Computed values

Within TASK, Si substituting for Al near the a-Al2O3/a-SiO2 interface (1.0 Å from interface 2 in a-Al2O3, coordinated by 4 O) (remark: one site in one model; the glass itself may hold the carrier; the same calculation in HSE06 missed its lab check) is found to have a thermodynamic charge-state transition energy (+1/-1) measured from the valence band top of amorphous Al2O3 of 5.23 eV.